formula, space group, system, theory, result
orthorhombic antimony selenide, -, "substitutional vanadium on the Sb site, on the 4c site with 5 Se neighbours at a mean 2.84 Å", r2SCAN+rVV10, Bader charge of the V atom (defect charge +2) 1.46 e; Bader charge of the V atom (defect charge +1) 1.42 e; Bader charge of the V atom (defect charge 0) 1.37 e; Bader charge of the V atom (defect charge -1) 1.22 e
GaAl3P4, P-43m, "vanadium (V, which isn't a vacancy) on Ga's site, an ordered alloy", r²SCAN, Bader charge of the V atom (defect charge +1) 1.39 e; Bader charge of the V atom (defect charge 0) 1.33 e; Bader charge of the V atom (defect charge -1) 1.19 e